compound  symmetry  system  theory  remark  result
LaMgGa  P-62m  electrons  r2SCAN + spin-orbit coupling  The undoped crystal's own electrons and holes change the coefficient by 10 μV/K or more up to 10²¹ per cm³ at 300 K, up to 10²¹ at 600 K and up to 10²¹ at 900 K, and the second set's often at heavier doping and lower temperature too. Those values hang on the overlap, and on giving electrons and holes the same relaxation time. r2SCAN can close a real gap. HSE06 gives these bands no gap  Seebeck coefficient at 900 K and a carrier concentration of 1e+18 cm⁻³ -9 μV/K; Seebeck coefficient at 900 K and a carrier concentration of 1e+19 cm⁻³ -10 μV/K; Seebeck coefficient at 900 K and a carrier concentration of 1e+20 cm⁻³ -17 μV/K; Seebeck coefficient at 900 K and a carrier concentration of 1e+21 cm⁻³ -60 μV/K
BaGaH5  P21  electrons  r2SCAN + spin-orbit coupling  -  Seebeck coefficient at 900 K and a carrier concentration of 1e+18 cm⁻³ -649 μV/K; Seebeck coefficient at 900 K and a carrier concentration of 1e+19 cm⁻³ -451 μV/K; Seebeck coefficient at 900 K and a carrier concentration of 1e+20 cm⁻³ -256 μV/K; Seebeck coefficient at 900 K and a carrier concentration of 1e+21 cm⁻³ -92 μV/K
TiTeSe4  Imma  hole carriers  HSE06 + spin-orbit coupling  -  Seebeck coefficient at 900 K and a carrier concentration of 1e+18 cm⁻³ 181 μV/K; Seebeck coefficient at 900 K and a carrier concentration of 1e+19 cm⁻³ 245 μV/K; Seebeck coefficient at 900 K and a carrier concentration of 1e+20 cm⁻³ 161 μV/K
ordered Ba0.75Sr0.25S  Cmmm  conduction-band electrons  HSE06 + spin-orbit coupling  -  Seebeck coefficient at 900 K and a carrier concentration of 1e+18 cm⁻³ -643 μV/K; Seebeck coefficient at 900 K and a carrier concentration of 1e+19 cm⁻³ -446 μV/K; Seebeck coefficient at 900 K and a carrier concentration of 1e+20 cm⁻³ -252 μV/K; Seebeck coefficient at 900 K and a carrier concentration of 1e+21 cm⁻³ -93 μV/K
δ-Y2Si2O7  Pnma  conduction-band electrons  HSE06 + spin-orbit coupling  -  Seebeck coefficient at 900 K and a carrier concentration of 1e+18 cm⁻³ -541 μV/K; Seebeck coefficient at 900 K and a carrier concentration of 1e+19 cm⁻³ -345 μV/K; Seebeck coefficient at 900 K and a carrier concentration of 1e+20 cm⁻³ -162 μV/K; Seebeck coefficient at 900 K and a carrier concentration of 1e+21 cm⁻³ -41 μV/K
Ca2S2O7  P-1  conduction-band electrons  r2SCAN + spin-orbit coupling  -  Seebeck coefficient at 900 K and a carrier concentration of 1e+18 cm⁻³ -760 μV/K; Seebeck coefficient at 900 K and a carrier concentration of 1e+19 cm⁻³ -562 μV/K; Seebeck coefficient at 900 K and a carrier concentration of 1e+20 cm⁻³ -364 μV/K; Seebeck coefficient at 900 K and a carrier concentration of 1e+21 cm⁻³ -170 μV/K
CaSrBaSeO6  F-43m  hole carriers  r2SCAN + spin-orbit coupling  -  Seebeck coefficient at 900 K and a carrier concentration of 1e+18 cm⁻³ 856 μV/K; Seebeck coefficient at 900 K and a carrier concentration of 1e+19 cm⁻³ 658 μV/K; Seebeck coefficient at 900 K and a carrier concentration of 1e+20 cm⁻³ 460 μV/K; Seebeck coefficient at 900 K and a carrier concentration of 1e+21 cm⁻³ 261 μV/K
InTeO3F  P21/c  hole carriers  r2SCAN + spin-orbit coupling  -  Seebeck coefficient at 900 K and a carrier concentration of 1e+18 cm⁻³ 822 μV/K; Seebeck coefficient at 900 K and a carrier concentration of 1e+19 cm⁻³ 624 μV/K; Seebeck coefficient at 900 K and a carrier concentration of 1e+20 cm⁻³ 426 μV/K; Seebeck coefficient at 900 K and a carrier concentration of 1e+21 cm⁻³ 232 μV/K
NH6AsO4  I-42d  electrons  HSE06 + spin-orbit coupling  -  Seebeck coefficient at 900 K and a carrier concentration of 1e+18 cm⁻³ -553 μV/K; Seebeck coefficient at 900 K and a carrier concentration of 1e+19 cm⁻³ -356 μV/K; Seebeck coefficient at 900 K and a carrier concentration of 1e+20 cm⁻³ -171 μV/K
CdBaPF  P4/nmm  hole carriers  HSE06 + spin-orbit coupling  -  Seebeck coefficient at 900 K and a carrier concentration of 1e+18 cm⁻³ 701 μV/K; Seebeck coefficient at 900 K and a carrier concentration of 1e+19 cm⁻³ 502 μV/K; Seebeck coefficient at 900 K and a carrier concentration of 1e+20 cm⁻³ 305 μV/K; Seebeck coefficient at 900 K and a carrier concentration of 1e+21 cm⁻³ 111 μV/K
InYF6  Fm-3m  conduction-band electrons  r2SCAN + spin-orbit coupling  -  Seebeck coefficient at 900 K and a carrier concentration of 1e+18 cm⁻³ -586 μV/K; Seebeck coefficient at 900 K and a carrier concentration of 1e+19 cm⁻³ -388 μV/K; Seebeck coefficient at 900 K and a carrier concentration of 1e+20 cm⁻³ -200 μV/K; Seebeck coefficient at 900 K and a carrier concentration of 1e+21 cm⁻³ -67 μV/K
rock-salt BaS  -  hole carriers  r2SCAN + spin-orbit coupling  -  Seebeck coefficient at 900 K and a carrier concentration of 1e+18 cm⁻³ 843 μV/K; Seebeck coefficient at 900 K and a carrier concentration of 1e+19 cm⁻³ 645 μV/K; Seebeck coefficient at 900 K and a carrier concentration of 1e+20 cm⁻³ 448 μV/K; Seebeck coefficient at 900 K and a carrier concentration of 1e+21 cm⁻³ 258 μV/K
cubic ZnLiSb  -  hole carriers  HSE06 + spin-orbit coupling  -  Seebeck coefficient at 900 K and a carrier concentration of 1e+18 cm⁻³ 541 μV/K; Seebeck coefficient at 900 K and a carrier concentration of 1e+19 cm⁻³ 348 μV/K; Seebeck coefficient at 900 K and a carrier concentration of 1e+20 cm⁻³ 172 μV/K
ZnLaSbO  P4/nmm  conduction-band electrons  HSE06 + spin-orbit coupling  -  Seebeck coefficient at 900 K and a carrier concentration of 1e+18 cm⁻³ -129 μV/K; Seebeck coefficient at 900 K and a carrier concentration of 1e+19 cm⁻³ -238 μV/K; Seebeck coefficient at 900 K and a carrier concentration of 1e+20 cm⁻³ -109 μV/K
Ag2ZnScF7  Imm2  holes  r2SCAN + spin-orbit coupling  The holes are so heavy that they may hop rather than move in bands, which the calculation assumes  Seebeck coefficient at 900 K and a carrier concentration of 1e+18 cm⁻³ 823 μV/K; Seebeck coefficient at 900 K and a carrier concentration of 1e+19 cm⁻³ 625 μV/K; Seebeck coefficient at 900 K and a carrier concentration of 1e+20 cm⁻³ 426 μV/K; Seebeck coefficient at 900 K and a carrier concentration of 1e+21 cm⁻³ 223 μV/K
HfNbP3O12  R3c  conduction-band electrons  HSE06 + spin-orbit coupling  -  Seebeck coefficient at 900 K and a carrier concentration of 1e+18 cm⁻³ -779 μV/K; Seebeck coefficient at 900 K and a carrier concentration of 1e+19 cm⁻³ -581 μV/K; Seebeck coefficient at 900 K and a carrier concentration of 1e+20 cm⁻³ -382 μV/K; Seebeck coefficient at 900 K and a carrier concentration of 1e+21 cm⁻³ -180 μV/K
AgXe2F10P  I4/mcm  hole carriers  HSE06 + spin-orbit coupling  -  Seebeck coefficient at 900 K and a carrier concentration of 1e+18 cm⁻³ 714 μV/K; Seebeck coefficient at 900 K and a carrier concentration of 1e+19 cm⁻³ 516 μV/K; Seebeck coefficient at 900 K and a carrier concentration of 1e+20 cm⁻³ 318 μV/K; Seebeck coefficient at 900 K and a carrier concentration of 1e+21 cm⁻³ 124 μV/K
Ba2Sn  Pnma  electrons  r2SCAN + spin-orbit coupling  The undoped crystal's own electrons and holes change the coefficient by 10 μV/K or more up to 10¹⁹ per cm³ at 600 K and up to 10¹⁹ at 900 K, and the second set's often at heavier doping and lower temperature too. Those values hang on the gap, and on giving electrons and holes the same relaxation time. r2SCAN usually makes a gap too narrow. HSE06 gives these bands a gap of 0.38 eV  Seebeck coefficient at 900 K and a carrier concentration of 1e+18 cm⁻³ -83 μV/K; Seebeck coefficient at 900 K and a carrier concentration of 1e+19 cm⁻³ -143 μV/K; Seebeck coefficient at 900 K and a carrier concentration of 1e+20 cm⁻³ -167 μV/K; Seebeck coefficient at 900 K and a carrier concentration of 1e+21 cm⁻³ -88 μV/K
NbMg2LaN4  Pmn21  conduction-band electrons  HSE06 + spin-orbit coupling  -  Seebeck coefficient at 900 K and a carrier concentration of 1e+18 cm⁻³ -598 μV/K; Seebeck coefficient at 900 K and a carrier concentration of 1e+19 cm⁻³ -401 μV/K; Seebeck coefficient at 900 K and a carrier concentration of 1e+20 cm⁻³ -217 μV/K; Seebeck coefficient at 900 K and a carrier concentration of 1e+21 cm⁻³ -112 μV/K
TlHf2C MAX phase  -  hole carriers  r2SCAN + spin-orbit coupling  The undoped crystal's own electrons and holes change the coefficient by 10 μV/K or more up to 10²¹ per cm³ at 300 K, up to 10²¹ at 600 K and up to 10²¹ at 900 K, and the second set's often at heavier doping and lower temperature too. Those values hang on the overlap, and on giving electrons and holes the same relaxation time. r2SCAN can close a real gap. HSE06 gives these bands no gap  Seebeck coefficient at 900 K and a carrier concentration of 1e+18 cm⁻³ 16 μV/K; Seebeck coefficient at 900 K and a carrier concentration of 1e+19 cm⁻³ 16 μV/K; Seebeck coefficient at 900 K and a carrier concentration of 1e+20 cm⁻³ 16 μV/K; Seebeck coefficient at 900 K and a carrier concentration of 1e+21 cm⁻³ 17 μV/K
BaPdS2O8  C2/m  conduction-band electrons  r2SCAN + spin-orbit coupling  -  Seebeck coefficient at 900 K and a carrier concentration of 1e+18 cm⁻³ -776 μV/K; Seebeck coefficient at 900 K and a carrier concentration of 1e+19 cm⁻³ -583 μV/K; Seebeck coefficient at 900 K and a carrier concentration of 1e+20 cm⁻³ -384 μV/K; Seebeck coefficient at 900 K and a carrier concentration of 1e+21 cm⁻³ -178 μV/K
BaGeTeO6  P-31c  hole carriers  r2SCAN + spin-orbit coupling  The holes are so heavy that they may hop rather than move in bands, which the calculation assumes  Seebeck coefficient at 900 K and a carrier concentration of 1e+18 cm⁻³ 873 μV/K; Seebeck coefficient at 900 K and a carrier concentration of 1e+19 cm⁻³ 675 μV/K; Seebeck coefficient at 900 K and a carrier concentration of 1e+20 cm⁻³ 476 μV/K; Seebeck coefficient at 900 K and a carrier concentration of 1e+21 cm⁻³ 278 μV/K
inverse spinel In2MgO4  Imma  conduction-band electrons  r2SCAN + spin-orbit coupling  -  Seebeck coefficient at 900 K and a carrier concentration of 1e+18 cm⁻³ -459 μV/K; Seebeck coefficient at 900 K and a carrier concentration of 1e+19 cm⁻³ -265 μV/K; Seebeck coefficient at 900 K and a carrier concentration of 1e+20 cm⁻³ -103 μV/K
SnZn2SiP4  I-4  conduction-band electrons  HSE06 + spin-orbit coupling  -  Seebeck coefficient at 900 K and a carrier concentration of 1e+18 cm⁻³ -658 μV/K; Seebeck coefficient at 900 K and a carrier concentration of 1e+19 cm⁻³ -462 μV/K; Seebeck coefficient at 900 K and a carrier concentration of 1e+20 cm⁻³ -280 μV/K; Seebeck coefficient at 900 K and a carrier concentration of 1e+21 cm⁻³ -133 μV/K